Computed values

HISS predicts that S on O's site next to a vacancy of Ga in beta-Ga2O3 [C2/m] (on the Ga site with 4 O neighbours at a mean 1.84 Å and the O site with 3 Ga neighbours at a mean 1.87 Å, net spin 0 μB at charge +3 and 1 μB at charge +2) (remark: it has rearranged away from the named sites; the same atoms are lower as another defect; one charge is never the lowest (negative U); from an extrapolated curve; such barriers missed their lab check, and real ones can be far lower) has a classical electron capture barrier at charge +3 from the configuration coordinate diagram of 0.05 eV and a non-radiative electron-capture barrier by Marcus theory, starting from charge state +3 of 0.04 eV.

transition-state theory with Eckart tunneling on PW6B95-D3(BJ)//ωB97X-D3(BJ) predicts that GeCl3CH2CH3 + Zn(C2H5)2 → GeCl2(CH2CH3)2 + Zn(C2H5)Cl (gas-phase ligand exchange) (remark: not checked against measurements) has a log10 of the high-pressure-limit rate constant (cm³ molecule⁻¹ s⁻¹) at 100 °C of -25.1, a log10 of the high-pressure-limit rate constant (cm³ molecule⁻¹ s⁻¹) at 200 °C of -23.3, a log10 of the high-pressure-limit rate constant (cm³ molecule⁻¹ s⁻¹) at 300 °C of -22.1 and a log10 of the high-pressure-limit rate constant (cm³ molecule⁻¹ s⁻¹) at 400 °C of -21.2.

G0W0@ωB97X-D3(BJ)//ωB97X-D3(BJ) predicts that gaseous BClI (name: chloroiodoboron) (remark: not checked against measurements) has an ionisation energy of occupied level 1, counted from the highest, degenerate levels grouped of 8.5 eV, an ionisation energy of occupied level 2, counted from the highest, degenerate levels grouped of 10.4 eV, an ionisation energy of occupied level 3, counted from the highest, degenerate levels grouped of 10.7 eV, an ionisation energy of occupied level 4, counted from the highest, degenerate levels grouped of 10.7 eV, an ionisation energy of occupied level 5, counted from the highest, degenerate levels grouped of 12.7 eV and an ionisation energy of occupied level 6, counted from the highest, degenerate levels grouped of 13.5 eV.

DD-r2SCAN gives a Fe-on-Ge substitution in rutile germanium dioxide (lowest-energy configuration for each charge state) (remark: not checked against measurements) a charge-state transition level (+1/0) referenced to the VBM of 0.69 eV, a pressure coefficient of the (+1/0) transition level relative to the valence band maximum of -7 meV/GPa and a d[EC − ε(+1/0)]/dP of 59 meV/GPa.

optB88-vdW on rev-vdW-DF2 geometries gives an ordered monolayer of the alkyne C20H38 (R-C≡CH → RCC* + ½ H2, R = octadecyl) on bare Pt(111) substrate (Γ = 3.75 molecules nm⁻², 1/cell) (remark: this kind of calculation missed its lab check; such changes were mostly too negative; noisy by about 0.05 eV) a work function change upon coating of -2.31 eV.

ωB97X-D3(BJ) predicts that the transition state of the gas-phase protolysis WO(OH)3Cl + H2O → WO(OH)4 + HCl (singlet path) has a breaking tungsten–chlorine bond distance of 3.07 angstrom, a W-Cl Mayer bond order (breaking bond) of 0.26, a breaking hydrogen–oxygen bond distance of 1.42 angstrom, a H-O Mayer bond order (breaking bond) of 0.24, an interatomic distance R(W-O) of the incipient bond of 2.05 angstrom and a forming-bond W-O Mayer BO of 0.73.

rev-vdW-DF2 predicts that the reaction TiCpCl3* + H* → TiCpCl2* + HCl* on Si-terminated C54-TiSi2(111) precovered with 13.9 H per nm² (1.36 nm² of surface per periodic cell) (remark: this method missed its lab check on clean surfaces' barriers; the surface itself rearranges; may include a further rebuilding of the surface; the clean surface's value is doubtful; it binds differently on the clean surface) has an ETS(covered) − ETS(clean), both relative to the gas phase of 0.63 eV.

RPBE on PBEsol geometries gives substitutional Ni (Ag site) at the 1/2⟨110⟩ dislocation of edge character in silver (Ag) [Fm-3m, #225] (1/2⟨110⟩(111) slip system, dislocation line along ⟨112⟩, one defect every 9.9 Å along the dislocation) (remark: the same calculation in r2SCAN missed its lab check) a dislocation binding energy Eb (Eb > 0 means attraction) of 0.13 eV.

PBE0-D3(BJ)//ωB97X-D3(BJ) gives the product complex of the gas-phase ligand exchange Sb(N(CH3)2)3 + Al(CH3)3 → Sb(N(CH3)2)2(CH3) + Al(N(CH3)2)(CH3)2 (total electron spin 0) (remark: not checked against measurements) an enthalpy change from the free reactants at 298 K of -195.8 kJ/mol.

r2SCAN+rVV10 predicts that the etch step F2(g) → 2 F (near the surface, with no covalent bond to it), with none of the surface's bonds parted, where those two aren't free atoms, but lie 1.9 Å apart as the molecule's anion (the first reaction of F2 near the C-C dimer bond of (*C)2(*CH)CH) on C(100)-(2×1):H diamond, singly H-terminated dimer atoms (simulation cell with a 1.01 nm² cross-section parallel to the surface) (remark: the gas has taken charge in one state, which semilocal DFT tends to put too low) has a zero-point correction to ΔEr, infinitely separated reactants to product of -0.03 eV.

PBEsol ΔSCF on r2SCAN+rVV10 geometries predicts that a surface Si atom (bonded to 3 Si, and to C of the adsorbate; 0.1 Å above the adsorbate-free surface's top heavy atom) beside reacted CO (inserted into a surface Si-Si bond) on bare Si(111), with adatoms and rest atoms (2×2) (θ = 0.65 nm⁻²) (remark: the real surface's full reconstruction is left out; other products may be lower) has a Si 2p3/2 BE (vs. E_vac of the adsorbate-free surface, one-point calibration to experiment) of 104.65 eV and a silicon 2p3/2 core-electron binding energy shift (ΔCEBE) from the same level in the substrate of 0.42 eV.

RPBE on r2SCAN+rVV10 geometries predicts that a monoclinic P21/c HfO2 (001) film sandwiched between short-circuited Rh(110) electrodes (film of 8 cation layers held to the polar phase's cell, 2-fold axis a along the polar phase's long axis, face-centred cubic Rh in-plane strained to the film, abrupt, single domain) (remark: not checked against measurements) has an abs(Ez) in the film of 0.0 MV/cm.

RPBE//rev-vdW-DF2 gives the reaction Ru(C6H6)(chd)* + O* → Ru(cyclo[CCHCHCHCHCH])(chd)* + OH* on Ru(0001) precovered with 7.5 O per nm² (1.59 nm² cell, chd: 1,3-cyclohexadiene) (remark: a lower path, on which other bonds change too, may exist; the clean surface's cell may differ in width) an ETS(covered) − ETS(clean), both relative to the gas phase of 0.61 eV.

binary-encounter-Bethe (BEB) theory on Hartree-Fock orbitals with an ωB97M-V threshold gives gaseous AlMe(NiPr2) (name: (diisopropylamido)(methyl)aluminium) (remark: this method missed its lab check) a maximum total ionisation cross section by electron impact of 24.3 Å².

PBEsol gives RP Ba4Ti3O10 (biaxially strained (001) film (0%), Fmm2 phase, ideal Ruddlesden-Popper axes with a ≤ b) (remark: not checked against measurements) an avg. Ti polar shift ∥ a of 0.094 angstrom, an average polar shift of Ti in the b direction of 0.094 angstrom and a mean polar off-centring of titanium along the c axis of 0.000 angstrom.

rev-vdW-DF2 predicts that the reaction CH3CH(CH3)OH* → CH3CH(CH2)OH* + H* on Mo(110) precovered with 3.6 PF3 per nm² (1.12 nm² cell) (remark: this method missed its lab check on clean surfaces' barriers) has an Ea from the adsorbed reactant of 0.61 eV and an ETS(covered) − ETS(clean), both relative to the gas phase of -0.43 eV.

HSE06-D3(BJ)//r2SCAN+rVV10 with a CCSD(T) cluster correction predicts that the etch step (*O)SiF3 + HF(g) + NH3(g) → *OH + NH3(g) + SiF4(g) (HF breaking the last Si-O back bond, with NH3 as the proton's relay; once the site has reacted with 2 HF) on α-cristobalite SiO2(101) with 4.9 NH2 per nm² (1.63 nm² cell) (remark: not checked against measurements; the surface is metastable, as it has a lower form) has a combined adsorption energy E_ads of both molecules in the pre-reaction complex (negative if favourable) of -1.06 eV, a ΣE(isolated products) − ΣE(isolated reactants) of 0.31 eV and a reaction energy ΔEr (free reactants to adsorbed products, desorption excluded) of -0.78 eV.

r²SCAN gives interstitial Pt in amorphous Si2N2O (for q = +3, averaged over cells with only the lowest-energy site of each counted) (remark: this method missed its lab check; a learned potential made the glass; charge or spin leaves the guest in some cells; the guest binds to a flaw of the glass in some cells) a shortest interatomic distance from Pt of 2.02 angstrom.

r2SCAN molecular dynamics predicts that the recoil ejection of SiO from the surface of Si0.5Ge0.5(100)-(2×1):H, one H per dimer atom, with an added O areal density of 6.5 nm⁻² (collective outward surface-normal recoil of 17.73 eV on SiO with its co-shared ligands, 1 Si-Ge, 2 Si-O and 1 O-Si substrate bonds, Si 2.45 Å below the highest atom, 1.22 nm² cell, 0 K, one trajectory) has a peak restoring force F_max on SiO of 8.85 eV/Å, a height gain of the SiO at peak restoring force of 0.79 angstrom, an ejection angle from the surface normal as the SiO clears the surface of 30 deg, an E∥ of SiO as it clears the surface of 0.38 eV, an internal kinetic energy E_kin,int of SiO on clearing the surface of 0.80 eV and a substrate kinetic energy as SiO escapes from the surface of 3.73 eV.

r2SCAN+rVV10 on rev-vdW-DF2 geometries gives an ordered monolayer of the alcohol C8H18O (R-OH → RO* + H*, R = octyl, H* on a surface anion) on bare hex-La2O3(0001) (Γ = 4.99 molecules nm⁻², 2/cell) (remark: this kind of calculation missed its lab check; such changes were mostly too negative; includes a rearrangement of the surface) a change in work function after coating, taken as the vacuum-level step with band bending neglected of -0.87 eV.

PBE0-D3(BJ)//ωB97X-D3(BJ) gives the formation of Ti(CH2)Cl3 and NH3 from Ti(CH3)Cl3 and NH2 via gas-phase abstraction (remark: the same calculation in ωB97M-V missed its lab check on activation energies) a ΔH‡(298 K) relative to separated reactants on the doublet surface of 10.2 kJ/mol.

ωB97M-V//ωB97X-D3(BJ) gives gaseous Cr(CO)4(OH2)⁻ (anion of: aquatetracarbonylchromium) a ground-state spin multiplicity (2S + 1) of 2.

ωB97M-V//ωB97X-D3(BJ) predicts that the gas-phase ligand exchange Mo((CH3)3CN)2(N(CH3)2)2 + BH3 → MoH((CH3)3CN)2(N(CH3)2) + BH2N(CH3)2 has an Eckart-barrier tunneling enhancement factor at the highest saddle point at 100 °C of 1, an Eckart-barrier tunneling enhancement factor at the highest saddle point at 200 °C of 1, an Eckart-barrier tunneling enhancement factor at the highest saddle point at 300 °C of 1 and an Eckart-barrier tunneling enhancement factor at the highest saddle point at 400 °C of 1.

ωB97X-D3(BJ) gives the transition state for conversion of WO(CH3O)2F2 and CH3OH into WO(CH3O)3F and HF by homogeneous vapor-phase protonolysis (singlet-state reaction) an abs(ν_imag) of 457 cm⁻¹ and a Hirshfeld charge of the first reactant fragment of -0.08 e.